First-principles data

At the r2SCAN on r2SCAN+rVV10 geometries level, a C atom (in CO2; bonded to 2 O, and to C of the surface) of reacted CO2 (turned into C2H3O2 (with CH3 from the slab, on Si)) on α-cristobalite SiO2(101) with a surface Si–CH3 density of 4.9 nm⁻² (surface concentration Γ = 0.61 nm⁻²) (remark: other products may be lower; less sure, as electrons probably drifted into a level that the hole pulls down) shows a q_Bader(C) with the core hole (hole charge included) of 0.48 e and a screening electrons gained by the adsorbate with the core hole (Bader count, which overstates charge transfer) of 0.68.
At the PBEsol + transition-state theory with r2SCAN vibrations level, the Ti adatom on Al-terminated Cmmm Al2Ti(001) (unreconstructed face with the lowest-energy terminating layer, indexed with a < b) (remark: the same calculation in r2SCAN missed its lab check on pure metals' adatoms; its lowest form is Ti on Al's site plus Al adatom; this ideal face wouldn't be stable in equilibrium) shows a lg D_defect (D in cm²/s, 300 °C, ⊥ [100]) of -17.4, a log10 of the mass-transfer surface diffusivity δ_s·D_s in cm^3/s across [100] at 100 °C, stoichiometric composition of -47.7, a log10 of the mass-transfer surface diffusivity δ_s·D_s in cm^3/s across [100] at 300 °C, stoichiometric composition of -34.0 and a log10 of the mass-transfer surface diffusivity δ_s·D_s in cm^3/s across [100] at 400 °C, stoichiometric composition of -30.2.
According to HSE06 on r2SCAN geometries, a Ga atom (bonded to 4 O; 3.67 Å from the defect) at interstitial H (charge -1; as a hydroxyl; nearest metals Ga at 2.4 Å, Ga at 2.4 Å, Ga at 2.8 Å, Ga at 3.0 Å and Ga at 3.3 Å) in amorphous Ga2O3 (remark: such values missed their lab check; a learned potential made the glass; metals trap two of the electrons, and in HSE06 such forms are almost never as stable as charge +1; includes a lasting rearrangement of the glass) has a ⁷¹Ga quadrupole coupling C_Q (eQV_zz/h) of -25.2 MHz.
At the hybrid DFT (HSE06) level, vacant O site in low-density amorphous InGaZnO4 (mass density 5.53 g/cm³) (168-atom cell, configuration 4, Fermi energy at the conduction band edge, ½O2 reference) (remark: a learned potential made the glass; not checked against measurements) shows an E_form (q = 0, most stable site) of 2.22 eV.
According to rev-vdW-DF2, the surface reaction CH3N(C)CH2CN(CH3)CH3* + O* ⟶ CH3N(C)CH2CN(CH2)CH3* + OH* on the Ni(111) slab (remark: not checked against measurements) has a reaction energy E_rxn, non-interacting separate adsorbates of 0.14 eV.
According to PBEsol on r2SCAN+rVV10 geometries, a free-standing (001) slab of polar orthorhombic (Pca21) HfO2 with 6 cation layers (polar axis along c, 1×2 cell of 52 Å² with 1 Mg on Hf sites in the middle layers, 1 O vacancy, and 2 each of OH⁻ added on the positive face and H⁺ on the negative face) (remark: not checked against measurements; the doped film is only metastable) has a solution energy (taking up rock-salt MgO and giving off monoclinic HfO2) of 0.750 eV per Mg.
According to DFT (r2SCAN), a Ga atom (neighbours O at 1.84, 1.86 and 1.91 Å; H at 1.60 Å; nearest metal Ga at 2.84 Å; 1.6 Å from the defect) at an O vacancy holding one H (charge +1; as H on metal; the missing O was bonded to 1 In and 3 Ga; nearest metals Ga at 1.6 Å, Ga at 2.3 Å, In at 2.4 Å, Ga at 2.5 Å and Ga at 3.1 Å) in amorphous indium gallium zinc oxide with an atomic ratio of In:Ga:Zn = 1:3:2 (remark: such values missed their lab check; a learned potential made the glass) has a ⁷¹Ga quadrupole coupling C_Q (eQV_zz/h) of 17.9 MHz and a η (EFG) of 0.58.
At the PBE0-D3(BJ)//ωB97X-D3(BJ) level, the bimolecular gas-phase abstraction step CH3 + GeH4 → CH4 + GeH3 shows a ΔH_rxn at 298 K of -81.7 kJ/mol.
According to r2SCAN with HSE06 band edges, an Ag_{Ge} center in zinc-blende GeSi (remark: less sure for a partly filled d or f shell; a charge may not be stable) has a (2-/-) defect level above the top of the valence band of 0.97 eV and a (2-/-) defect level below the bottom of the conduction band of 0.12 eV.
According to transition-state theory on r2SCAN+rVV10 with PBEsol's prefactor, one Co adatom at the triangular-microfaceted B step of the Rh(111) surface (remark: this method missed its lab check on barriers; the slab's magnetism may be an artefact; the prefactor is assumed, and may be tenfold off) has a step-down rate per path via exchange with a step-edge atom at 25 °C of 2.3e+06 s⁻¹, a step-down rate per path via exchange with a step-edge atom at 100 °C of 3.9e+07 s⁻¹, a step-down rate per path via exchange with a step-edge atom at 250 °C of 9.9e+08 s⁻¹ and a step-down rate per path via exchange with a step-edge atom at 400 °C of 5.9e+09 s⁻¹.
At the LAK on r2SCAN geometries level, an O atom (bonded to 2 In and 2 Zn; 3.01 Å from the defect) at an O vacancy (charge +2; the missing O was bonded to 3 In and 2 Zn; nearest metals Zn at 2.2 Å, In at 2.4 Å, In at 2.4 Å, Zn at 2.4 Å and In at 2.6 Å) in non-crystalline In-Zn oxide of metal composition In:Zn = 1:2 (remark: such values missed their lab check; a learned potential made the glass) shows a ¹⁷O quadrupolar coupling constant C_Q of 1.38 MHz.
According to PBE0-D3(BJ), the gas-phase reaction Sc(NMe2)3 → Sc(NMe2)2 + NMe2 has a r(Sc-N), leaving ligand, reactant geometry of 2.004 Å, a total Wiberg-Mayer bond index to the leaving ligand of 0.87, a relaxed bond stiffness (inverse compliance) of the bond being cleaved of 248 N/m, a net Bader charge on the leaving group in the reactant of -0.66 e and an electronic bond dissociation energy without fragment relaxation of 363 kJ/mol.
According to DFT (LDA), polar orthorhombic (Pca21) Hf0.5Zr0.5O2 with Ti on 6.25% of the cation sites ((111) film at 0% biaxial strain, one quasi-random Hf15Zr15Ti2O64 cell, uniform polarization reversal with oxygen crossing the cation planes, through Pbcm) (remark: the same calculation in r2SCAN+rVV10 missed its lab check; real films switch at far lower fields) has an intrinsic coercive field from max. dE/dP along the path, forward switching of 15.7 MV/cm and an intrinsic coercive field for backward switching, from the steepest slope of the energy path of 16.6 MV/cm.
At the r2SCAN+rVV10 level, a free-standing TiO2(110) thin film (rutile, P42/mnm, 4 cation layers) (bare slab, in-plane cell relaxed, areas from the unrelaxed cell) (remark: not checked against measurements) shows a lower principal in-plane strain from the bulk's lattice (positive if tensile) of -0.79 %, a higher principal in-plane strain from the bulk's lattice (positive if tensile) of -0.33 % and an energy gained by relaxing the in-plane lattice of 3.9 meV per cation.
According to ωB97M-V/SMD//B3LYP-D4, aqueous Si-N acid hydrolysis of Si(OH)3-NH2 (SiN cluster model) with H3O⁺ (1 further explicit water, etchant at 1 mol/L, associative path) (remark: this method missed its lab check; with so few waters the separated reactants lie too high, so the etchant seems too reactive; ωB97M-V's Si-N barriers are far below those from measured etch rates) has an in vacuo electronic energy contribution to the free energy of activation at 25 °C of 71.2 kJ/mol, a continuum solvation term of the activation Gibbs energy ΔG‡ at 25 °C of -16.5 kJ/mol, a ΔZPE‡ at 25 °C of -14.3 kJ/mol, a ΔH_therm contribution to ΔG‡(25 °C) of 2.5 kJ/mol and a -TΔS term in the Gibbs free energy barrier at 25 °C of -6.8 kJ/mol.
At the transition-state theory on rev-vdW-DF2//r2SCAN+rVV10 level, pentakis(dimethylamido)tantalum adsorbed on a full inhibitor layer of butanethiol (bound by BuSH → C4H9S* + ½ H2; 5.7 per nm²), less one molecule per cell, on clean Ru(0001) (supercell area 1.57 nm², p_gas = 10 Pa) (remark: not checked against measurements; with estimated vibrations) shows a log10 of the equilibrium site occupancy (fraction of sites) by the intact molecule at 250 °C, neglecting reactions of -10.8.
According to LDA on r2SCAN+rVV10 geometries, a free-standing (111) slab of polar orthorhombic (Pca21) ZrO2 with 5 cation layers (polar along c, each face carrying 3 NH3 per 46 Å² surface cell) (remark: not checked against measurements; includes the effect of the field from its faces' net charge) has a surface excess energy per unit area relative to the parent crystal and gaseous NH3 at 0 K, averaged over both sides of 0.149 J/m2, an energy with respect to the bulk monoclinic (P21/c) phase and isolated NH3 at 0 K of 82.7 meV per cation and an E_ads per NH3 on the clean slab (negative if exothermic) of -1.318 eV.
At the r2SCAN on r2SCAN+rVV10 geometries level, a C atom (in CH3; bonded to 3 H, and to Al of the surface) of the adsorbed product of the step SiMe3* → SiMe2* + Me* (earlier: SiMe3(NMe2) dissociates at its bond to NMe2) on clean Al(111) (surface concentration Γ = 0.91 nm⁻²) (remark: the product may have lower forms) shows a net Bader charge of the carbon atom in the ground state of -0.69 e, a q_Bader(C) with the core hole (hole charge included) of -1.34 e and a screening electrons gained by the adsorbate with the core hole (Bader count, which overstates charge transfer) of 0.46.
At the r2SCAN on HSE06 geometries level, a Cl_{C} center in 4H-SiC (4H polytype, charge +2, spin 1/2, on the hexagonal site of C, about Cs symmetry, nucleus: Cl with 4 Si at 2.26 to 2.50 Å, part of the defect, 2.5 Å from the atom with the most spin) (remark: the isotropic part lacks core polarization; in a test radical the isotropic part was over 25% off the all-electron value) shows a ³⁵Cl isotropic hyperfine coupling constant of 64.2 MHz and a ³⁵Cl dipolar hyperfine constant T (A∥ = a_iso + 2T) of 1.72 MHz.
According to transition-state theory on ωB97M(2)//PBE0-D3(BJ), the gas-phase reaction InH2(hmds) → InH + SiMe3(NHSiMe3) (hmds: bis(trimethylsilyl)amido) (remark: not checked against measurements) has a common logarithm of the unimolecular rate coefficient in the high-pressure limit (s⁻¹), 200 °C of -8.3, a common logarithm of the unimolecular rate coefficient in the high-pressure limit (s⁻¹), 300 °C of -4.6 and a common logarithm of the unimolecular rate coefficient in the high-pressure limit (s⁻¹), 400 °C of -1.9.
According to ωB97M-V//ωB97X-D3(BJ), the gas-phase dissociation Se(OH)(OiPr)⁺ → Se(OH) + OiPr⁺ (rearranged) (remark: not checked against measurements; the ion is at best metastable) has an energy change on dissociation at 0 K of -0.18 eV.
According to ωB97M-V//r2SCAN+rVV10, O3/bixbyite-In2O3(111) (clean surface) (associative (non-dissociative) adsorption at 0.56 nm⁻²) (remark: at best metastable, as a reacted form is lower in r2SCAN+rVV10) has an electronic adsorption energy ΔE_ads, exothermic negative of -1.08 eV.
According to rev-vdW-DF2//r2SCAN+rVV10, the etch step F2(g) → F (on a further H) + F (on a further Si), with the surface's Si-H parted, which frees HF (the first reaction of F2 near the Si-H end group's bond of (*Si)3SiH) on Si(111):H with one H per top Si (A = 1.15 nm² per surface cell) (remark: not checked against measurements) has a reaction energy ΔE_r from the isolated reactants to the product of -6.53 eV.
According to hybrid DFT (HSE06), N on S's site beside N on S's site in the same plane in free-standing monolayer 2H-MoS2 (remark: a charge is only barely stable; such values missed their lab check) has a (2-/-) defect level above the top of the valence band of 2.21 eV, a (2-/-) defect level below the bottom of the conduction band of 0.01 eV and a charge-state transition energy E(-1/-2) on the absolute vacuum scale of -4.17 eV.